Calculations on an extra H atom in amorphous Ti37Al27C36 (in one cell, at the most stable site, with nearby atoms Ti 1.92, Ti 1.94, Ti 1.98, Ti 2.42 Å away, without zero-point energy) with RPBE on rescaled r2SCAN geometries (remark: not checked against measurements; a learned potential made the glass) yield an energy change per atom on dissolving from H$_{2}$ gas into the most stable site of -0.29 eV.
With r²SCAN, we obtain for an additional H atom in a-WSi$_{2}$ (in one cell, at the most stable site, with nearby atoms W 1.84, W 1.92, Si 2.27 Å away, without zero-point energy) (remark: not checked against measurements; a cell of the glass isn't fully settled; a learned potential made the glass) an energy change per atom on dissolving from H$_{2}$ gas into the most stable site of 0.07 eV.